Computed values

crystal & symmetry & method & remark & mixing enthalpy with respect to R3c AlInO3 and R3c GaInO3 [meV atom⁻¹] \\
\hline
AlGaIn2O6 & R3, No. 146 & PBE+D3(BJ) & doubtful: it includes the strain energy of another functional's geometry & 4.120 \\